DFT results

rev-vdW-DF2 gives an ordered monolayer of the alkene C20H40 (Ge-H* + R-CH=CH2 → Ge-CH2CH2R*, R = octadecyl) on H–Ge(111) (one H on each surface Ge) (remark: not checked against measurements; a small difference, which magnifies errors) a differential reaction energy per molecule from 3.61 to 4.81 molecules/nm² (negative = favorable) of -3.0 eV.
rev-vdW-DF2 gives an ordered monolayer of the thiol C7H8S (R-SH → RS* + ½ H2, R = benzyl) on clean Ta(110) single-crystal surface (remark: not checked against measurements; a small difference, which magnifies errors; at one density or more, a packing with broken molecules is lower, so the layer may not last; at one density or more, a ring has leant over, and binds through its carbons) a differential reaction energy per molecule from 3.72 to 4.35 molecules/nm² (negative = favorable) of -0.4 eV.
optB88-vdW on rev-vdW-DF2 geometries gives an ordered monolayer of the sulfonic acid C10H5F17O3S (R-SO3H → RSO3* + ½ H2, R = 1H,1H,2H,2H-perfluorodecyl) on clean Al(111) single-crystal surface (remark: not checked against measurements; a thicker slab binds a little more weakly; a small difference, which magnifies errors) a differential reaction energy per molecule from 2.42 to 2.90 molecules/nm² (negative = favorable) of -3.6 eV and a differential reaction energy per molecule from 2.90 to 3.63 molecules/nm² (negative = favorable) of -4.2 eV.
r2SCAN+rVV10 on rev-vdW-DF2 geometries predicts that an ordered monolayer of the amine C6H7N (R-NH2 → RNH2*, R = phenyl) on clean Cu(110) single-crystal surface (remark: not checked against measurements; a thicker slab binds a little more weakly; a small difference, which magnifies errors) has a differential reaction energy per molecule from 3.19 to 3.72 molecules/nm² (negative = favorable) of -1.0 eV and a differential reaction energy per molecule from 3.72 to 4.46 molecules/nm² (negative = favorable) of -0.7 eV.
rev-vdW-DF2 predicts that an ordered monolayer of the thiol C10H5F17S (R-SH → RS* + ½ H2, R = 1H,1H,2H,2H-perfluorodecyl) on bare CoSi2(111), ending in a Si-Co-Si trilayer (remark: not checked against measurements; a small difference, which magnifies errors) has a differential reaction energy per molecule from 2.34 to 2.73 molecules/nm² (negative = favorable) of -2.1 eV and a differential reaction energy per molecule from 2.73 to 3.28 molecules/nm² (negative = favorable) of -1.6 eV.
rev-vdW-DF2 predicts that an ordered monolayer of the carboxylic acid C7H5F9O2 (R-COOH → RCOO* + ½ H2, R = 1H,1H,2H,2H-perfluorohexyl) on clean Pt(111) single-crystal surface (remark: not checked against measurements; a small difference, which magnifies errors) has a differential reaction energy per molecule from 2.50 to 3.00 molecules/nm² (negative = favorable) of -0.6 eV and a differential reaction energy per molecule from 3.00 to 3.75 molecules/nm² (negative = favorable) of -0.4 eV.
rev-vdW-DF2 predicts that an ordered monolayer of the sulfonic acid C12H26O3S (R-SO3H → RSO3* + ½ H2, R = dodecyl) on clean Ir(111) single-crystal surface (remark: not checked against measurements; a thicker slab probably binds a little more strongly; a small difference, which magnifies errors) has a differential reaction energy per molecule from 3.93 to 4.49 molecules/nm² (negative = favorable) of -1.6 eV and a differential reaction energy per molecule from 4.49 to 5.24 molecules/nm² (negative = favorable) of -0.6 eV.
r2SCAN+rVV10 on rev-vdW-DF2 geometries gives an ordered monolayer of the phosphonic acid C4H11O3P (R-PO(OH)2 → RPO3H* + H*, R = butyl, H* on a surface anion) on bare tetragonal SrTiO3(001), TiO2-ended (remark: not checked against measurements; a small difference, which magnifies errors) a differential reaction energy per molecule from 2.20 to 3.30 molecules/nm² (negative = favorable) of -3.8 eV.
BEEF-vdW on rev-vdW-DF2 geometries gives an ordered monolayer of C6H6O (R-OH → RO* + ½ H2, R = phenyl) on clean Ni(111) single-crystal surface (remark: not checked against measurements; a small difference, which magnifies errors; at one density or more, a ring has leant over, and binds through its carbons) a differential reaction energy per molecule from 3.21 to 3.85 molecules/nm² (negative = favorable) of -2.4 eV and a differential reaction energy per molecule from 3.85 to 4.81 molecules/nm² (negative = favorable) of -0.4 eV.
r2SCAN+rVV10 on rev-vdW-DF2 geometries gives an ordered monolayer of the silanetriol C12H12O3Si (O-H* + R-Si(OH)3 → O-Si(OH)2R* + H2O, R = biphenyl-4-yl) on fully OH-capped 4H-SiC(0001) surface, one OH per topmost Si (remark: not checked against measurements; on the hexagonally stacked one of this polytype's two terraces; the silanes aren't cross-linked; a small difference, which magnifies errors) a differential reaction energy per molecule from 3.49 to 4.07 molecules/nm² (negative = favorable) of 0.4 eV.
BEEF-vdW on rev-vdW-DF2 geometries predicts that an ordered monolayer of the thiol C7H8S (R-SH → RS* + H*, R = benzyl, H* on a surface anion) on bare wurtzite ZnO(10-10) (remark: not checked against measurements; a small difference, which magnifies errors) has a differential reaction energy per molecule from 2.39 to 2.98 molecules/nm² (negative = favorable) of -1.9 eV and a differential reaction energy per molecule from 2.98 to 3.98 molecules/nm² (negative = favorable) of -1.7 eV.
rev-vdW-DF2 predicts that an ordered monolayer of the amine C10H6F17N (R-NH2 → RNH2*, R = 1H,1H,2H,2H-perfluorodecyl) on clean Co(0001) single-crystal surface (remark: not checked against measurements; a small difference, which magnifies errors) has a differential reaction energy per molecule from 2.72 to 3.17 molecules/nm² (negative = favorable) of -1.4 eV and a differential reaction energy per molecule from 3.17 to 3.81 molecules/nm² (negative = favorable) of -1.4 eV.